DFT results

Task: estimate the DFT (PBE) result for Si2SnGe in Cm (remark: doubtful: it includes the strain energy of another functional's geometry).
Answer: ΔE_mix vs. P63mc SiSn and P63mc SiGe 14.93 meV atom⁻¹